Calculated properties

HSE gives Fe replacing Cu (4-fold site) in Cu7SrO12 (Im-3) (1 of 14 replaced) (remark: doubtful: it includes the strain energy of another functional's geometry) a substitution energy of -6.3 eV.
r²SCAN predicts that a (100)-oriented Cd2OSe surface (Cmc2_1) (thickness t = 9.3 Å) has a ⟨dNN⟩ of 2.255 Å, a film thickness measured between the outermost atomic centers of 8.132 Å and a shortest interatomic distance of 2.011 Å.
r²SCAN gives InKCs2Br4 (I4/mmm) an effective mass of electrons of 0.59 m₀.
r²SCAN gives a (010)-oriented SnPb3S4 surface (P2_1/m) (thickness t = 8.3 Å) a CBM depth below vacuum of 3.2 eV.